Calculated properties

[rSCAN] CsRbH2BrCl3 (space group C2, no. 5) (remark: doubtful: it includes the strain energy of another functional's geometry): energy of mixing from CsRbH2Cl4 and CsRbH2Br4 in the I422 structure = 0.812 meV/atom
[rSCAN] CsRbH2Br2Cl2 (space group C2, no. 5) (remark: doubtful: it includes the strain energy of another functional's geometry): energy of mixing from CsRbH2Cl4 and CsRbH2Br4 in the I422 structure = -2.047 meV/atom